DFT results

Formula  System  Method  Remark  γ_surf [J/m^2]
greenockite (cadmium monosulfide)  (11-20) slab, 8.2 Å film  DFT (r2SCAN)  doubtful: it includes the strain energy of another functional's geometry  0.4